Calculated properties

* orthorhombic antimony(III) selenide [Pnma], C replacing Se (C_Se), substitutional on Wyckoff letter c (multiplicity 4), antimony coordination number 3, mean neighbour distance 2.87 Å: G0W0@r2SCAN + r2SCAN+rVV10 relaxation energies (remark: not converged with the cell's size; not checked against measurements) (+4/+2) defect level above the top of the valence band 0.39 eV
* hydroxylated bixbyite Y2O3(111) substrate with 3.1 × 10¹⁴ bridging OH groups/cm², O atom (in C2F3O2; bonded to C, and to 2 Y of the surface) of the adsorbed product of the step OH* + CF3COOH → O2CCF3* + H2O, adsorbed at an areal density of 0.52/nm²: HSE06 ΔSCF on r2SCAN+rVV10 geometries (remark: not checked against measurements; the product may have lower forms) O 1s core-level shift (CLS) from the line of O bound to C in gas-phase CF3COOH -2.85 eV
* wurtzite Al0.67Sc0.33N with 2.08% Mg and 2.08% Si on the cation sublattice, zero external stress, single Al30Sc16SiMgN48 SQS cell, concerted ferroelectric switching via layered hexagonal geometry: DFT (LDA) (remark: not checked against measurements) barrier height for polarization switching 48.7 meV per formula unit, reaction energy of polarization switching, E_final − E_initial, without dopant rearrangement 6.1 meV per formula unit, spontaneous polarization Ps (half the switched charge along c) 109.3 μC/cm²
* CH3CH2CH2 adsorbed on Al/Cu-terminated η2-CuAl(001) (axes b < c < a): optB88-vdW//rev-vdW-DF2 (remark: the same calculation in rev-vdW-DF2 missed its lab check) ΔE_form (ref. CH4(g) and H2(g)) 1.08 eV